Calculated properties

Formula & Symmetry & Case & Theory & Result \\
\hline
Ba1 O6 Se1 Sr2 & P2$_1$/c, no. 14 & nonmagnetic calculation & r2SCAN+rVV10 & mass density 5.51 g/cm^3; cohesive energy E$_c$ 4.87 eV atom⁻¹ \\
PuAg2 & P6/mmm & - & r2SCAN & mass density 11.93 g/cm^3; ΔE vs. competing phases -155 meV/atom; cohesive energy E$_c$ 3.16 eV atom⁻¹; DOS at the Fermi level 0.67 per eV per atom \\